{"formula": "Cs2LuGaO4", "sg": "P1", "xc": "r²SCANh", "calculated bandgap energy [eV]": 4.05}
{"formula": "TiTaC2", "sg": "I41/amd", "xc": "r²SCAN, from the Fermi surface", "average Drude plasma frequency [eV]": 6.00}